Simulation summary

Mg₆ZnCrO₈ [P4/mmm] by r2SCAN+U -> magnetization 0.30 T, spin polarization of the density of states at the Fermi level 87 %
HfRhAl [P-62m] by DFT (r2SCAN) -> average net Bader charge per Hf atom 1.61 e, average net Bader charge per Rh atom -2.92 e, average net Bader charge per Al atom 1.31 e